[r²SCAN] Na4CoO4 in P-1, neutral O vacancy (site 3 of 4), 36-atom cell (remark: not the ground state): net spin moment of the cell = 18 μB, largest spin moment on one atom = 3.005 μB
[PBEsol+DMFT] hexagonal Mo2SSe2Te in P-6m2: largest lasting moment of a d shell in the paramagnet = 0.037 μB, largest instantaneous moment of a d shell = 1.764 μB
[GGA-PBEsol] tetragonal Sr2Cu3InSn4 in P-4m2, point defect Li_Cu (5-fold site), 1 in 12: density of states within about 0.4 eV of the Fermi level = 0.328 states/eV per atom
[HSEsol] CsICl6 in R-3m, (11-20) surface, 10.0 Å film: theoretical band gap = 3.09 eV
[HSE] orthorhombic Pd2B in Pnnm, point defect Cu_Pd, 1 in 16 (remark: doubtful: it includes the strain energy of another functional's geometry): substitution energy = 1.25 eV
[HSE] In2Ga2Al3Sb7 in Imm2, B substituting for Al (site 1 of 2), 1 in 6: substitution energy = 2.14 eV
[HSE] orthorhombic Ca6AuZn5 in Cmmm: density of states within about 0.4 eV of the Fermi level = 0.541 states/eV per atom
[rVV10] trigonal Pt5Se8Te2 in P3m1, point defect I_Se (site 2 of 8), 1 in 32: density of states within about 0.4 eV of the Fermi level = 0.384 states/eV per atom
[r²SCAN] NbTi3O8 in C2/m, In substituting for Ti (site 1 of 2), 1 in 12: lattice constant a = 9.351 Å, lattice constant b = 6.008 Å, lattice constant c = 4.668 Å, mean distance from the doped site to its 6 nearest neighbours = 2.133 Å, change in volume per atom = 1.309 %
[GGA-PBEsol] monoclinic Ga2Al2AsSb3 in Cm, point defect As_Sb⁰ (site 5 of 6), 48-atom cell, from the pure elements (remark: doubtful: it relaxed to a cell whose proportions differ from the given one's by over 8%): formation energy = -0.34 eV
[PET-OMat-S (machine-learned potential)] tetragonal ZrMnGe2 in P4/nmm: bulk modulus = 113 GPa
[MGGAC] tetragonal Mn2GeSe4 in I-42m, (101)-oriented surface, 5.1 Å film (remark: not the ground state): theoretical band gap = 1.60 eV
[HSE] gurimite (barium orthovanadate), point defect Cr_V, 1 in 4 (remark: doubtful: it includes the strain energy of another functional's geometry): substitution energy = 3.85 eV
[LDA (VWN)] orthorhombic TiTa2Mo in Immm, (010)-oriented surface, 4.6 Å film (remark: doubtful: it includes the strain energy of another functional's geometry): surface energy = 2.56 J/m2
[PET-OMAD-S (machine-learned potential)] tetragonal LaHf2Ir2 in I4/mmm: elastic constant C44 = 6.03 GPa, Poisson's ratio (Hill average) = 0.422, longitudinal speed of sound in a polycrystal = 3.489 km/s, transverse speed of sound in a polycrystal = 1.283 km/s, elastic Debye temperature = 154.9 K
[HSE] monoclinic Rb5Cl4I in C2/m, (010)-oriented surface, 9.4 Å film: electron affinity = 1.29 eV
[PET-OMat-S (machine-learned potential)] tetragonal Y4InSe3 in I4/mmm, (100)-oriented surface, 5.8 Å film: surface energy = 0.47 J/m2
[HSE] monoclinic Ba2SnTe3 in C2/c, (001)-oriented surface, 18.1 Å film: theoretical smallest direct gap = 2.134 eV
[r²SCAN] Zr5Si3 in Fmmm, Hf substituting for Zr (14-fold site), 1 in 20: density of states within about 0.4 eV of the Fermi level = 0.902 states/eV per atom
[rev-vdW-DF2] hexagonal V2GaC in P6_3/mmc: density of states within about 0.4 eV of the Fermi level = 0.587 states/eV per atom
[evGW@r²SCAN] tetragonal Tl2MnBr2Cl4 in I4/mmm: theoretical band gap = 2.86 eV
[GGA-PBEsol] Zr5Ru in C2/m, (100) surface, 15.4 Å film: work function = 3.53 eV
[HSE] rhombohedral RbScTe2 in R3m, point defect Se_Te (site 2 of 2), 1 in 14 (remark: doubtful: it includes the strain energy of another functional's geometry): substitution energy = -0.57 eV
[HISS] tetragonal Co3Al2Si in P4/mmm: magnetic moment = 0.35 μB/atom